Simulation summary

α-quartz germanium(IV) oxide, (0001)-oriented surface, 5.8 Å slab by HSE06@PBE → calculated energy band gap 3.76 eV; vs lab value: bulk GeO2 (hexagonal, quartz type, P3121): band gap 6.6 eV